First-principles data

crystal & space group & case & method & remark & segregation energy per Au atom from the bulk to the relaxed fracture surface (negative for an embrittler) [eV] & relative change in relaxed cleavage energy compared with the pristine crystal [%] \\
\hline
Al & #225 & (111) cleavage with Au replacing Al atoms at the fracture plane, 1 Au per 4 primitive in-plane unit cells (planar density 3.63 × 10¹⁴ cm⁻²), electrically neutral cell, fracture plane between layers initially 2.30 Å apart & PBEsol on rescaled r2SCAN geometries & the same calculation in r2SCAN missed its lab check & -0.17 & -4.9 \\